Computed values

compound; space group; measured; functional; energy of formation [eV/atom]
Au2RuO5; C2/m, no. 12; -; r²SCAN; -0.34
PdH2S4O14; P21/c; -; r2SCAN+rVV10; -1.18
Co2CuGe3; C2/m; -; r²SCAN; 0.03
GaTi2SiN5; P-1, no. 2; -; r²SCAN; -1.27
TiCu3Au2; Cmcm, no. 63; -; r²SCAN; -0.14
Ga2RuO6; Pnnm, no. 58; -; r²SCAN; -1.42
SrMgTe2; P-3m1; -; r2SCAN+rVV10; -1.47
Mg2Ni2H; Cmce, no. 64; -; r²SCAN; -0.13
La3CuO5; C2/m, no. 12; -; r²SCAN; -3.13
NbGe6; P-1, no. 2; -; r²SCAN; -0.04
TcNiSi2; P4/mmm, no. 123; -; r²SCAN; -0.46
Ti10In9Ge10; P21, no. 4; -; r²SCAN; -0.43
NiPtS2; P42/m; -; r2SCAN+rVV10; -0.49
Ba2BeP2; Ibam; -; r²SCAN; -1.06
BaMoAgP3; Pm, no. 6; -; r²SCAN; -0.66
NaTa3O5F; Immm, no. 71; -; r²SCAN; -2.75
W2MoN5; Cm; -; r²SCAN; -0.47
MoPNSe3; P1; -; r2SCAN+rVV10; -0.42
Zn3Mo2N4; P3m1, no. 156; -; r²SCAN; -0.36
Tl10Sb9Te20; I4/m; -; r2SCAN+rVV10; -0.20
VMo2Cr; P4/nmm, no. 129; -; r²SCAN; -0.01
Nb3P4; R-3m, no. 166; -; r2SCAN+rVV10; -0.86
Au5Ge3F; P1, no. 1; -; GGA-PBEsol; -0.25
Bi2CuCoO6; P21/m, no. 11; -; HSE06+D3; -0.99
half-Heusler LiMgBi; -; -; r2SCAN+rVV10; -0.53
BiGa3O6; C2/m, no. 12; -; r2SCAN+rVV10; -1.93
Ru3Au5; P3m1, no. 156; -; r²SCAN; 0.11
ScZr2NbFe8; P3m1, no. 156; -; r2SCAN+rVV10; -0.15
Ag2TaSbO6; P23, no. 195; -; r2SCAN+rVV10; -1.65
Al4As2Se3; C2; -; r2SCAN+rVV10; -0.81
Ti2V3P5; P-6m2, no. 187; -; r2SCAN+rVV10; -1.07
Mo2C; P-31m, no. 162; Mo2C (phase not stated): formation enthalpy -11 kcal/mol (298 K, combustion calorimetry); r²SCAN; -0.11